Compound, Case, Theory, Shortest bond from adsorbate N to surface Cu [Å]
MeNHNH2 adsorbed on bare Cu(111), "coverage 1.14 per nm², intact", vdW-DF2, 2.31